Calculated properties

r2SCAN meta-GGA run on Ag solute at the Σ5(310)[001] STGB in bcc W, solute on the W site 2.1 Å away from the interface plane, boundary area of 0.79 nm² per solute atom (remark: this method missed its lab check) finished: segregation energy from a substitutional site in bulk W (negative if bound) = -0.61 eV